Simulation summary

Within r²SCAN, SrFeN$_2$ (#14) is found to have a lattice parameter a of 5.950 Å, a unit-cell parameter b of 7.759 Å, a unit cell dimension c of 5.440 Å, a density of 5.017 g/cc, an avg. NN distance r$_{NN}$ of 1.960 Å and a β (conventional cell) of 115.3 °.